Calculated properties

Crystal	Theory	Remark	Refractive index at 633 nm
melt-quenched amorphous Zn15.2In13.1Ga9.3Si4.6O57.9	r2SCAN with HSE06's shift	a learned potential made the glass	1.955
melt-quenched amorphous Al–Hf–Si–La–O–N (27.4 at.% Al, 5.1 at.% Hf, 3.5 at.% Si, 3.1 at.% La, 56.6 at.% O and 4.3 at.% N)	r2SCAN with HSE06's shift	a learned potential made the glass	1.781
melt-quenched amorphous SiN0.639 (ρ = 2.618 g/cm³)	r2SCAN with HSE06's shift	a learned potential made the glass; this method failed a lab check: refractive index	3.200
amorphous B68Si32 at 2.172 g/cm³	r2SCAN with HSE06's shift	a learned potential made the glass; this method failed a lab check: refractive index	3.626
melt-quenched amorphous SiC:H (59 at.% Si, 21 at.% C and 20 at.% H, ρ = 2.322 g/cm³)	r2SCAN with HSE06's shift	a learned potential made the glass; this method failed a lab check: refractive index	3.290
amorphous In92Ge8 oxide	r2SCAN with HSE06's shift	a learned potential made the glass	2.131
melt-quenched amorphous Hf11.3Sn9.8Zn9.8In6.8O62.3	r2SCAN with HSE06's shift	a learned potential made the glass	2.045
melt-quenched amorphous Al–La–O–N (34 at.% Al, 9.6 at.% La, 38.3 at.% O and 18 at.% N)	r2SCAN with HSE06's shift	a learned potential made the glass	1.942